Simulation summary

[HSE06 (relaxed in HSE06)] molecular N2 at an interstitial site in a-InGaZnO4 with a reduced density of 5.24 g/cm³, mean over sites beside voids (remark: a learned potential made the glass; not checked against measurements; a lower hop is often missed; one hop doesn't show how mobile it is; the sites that gave a value needn't be typical): lowest E_m (single N2 hop, q = 0) = 1.84 eV